Calculated properties

r²SCAN+rVV10 predicts that Cl$_2$ adsorbate on a bare m-HfO$_2$(001) slab (coverage 0.95 per nm², reacted: split into Cl (on Hf) and Cl (on O), 1 Cl-Cl bond opened) (remark: not checked against measurements; the surface is metastable, as it has a lower form; other products may be lower) has a reactive chemisorption energy, gas-phase reference (negative = exothermic) of -2.40 eV.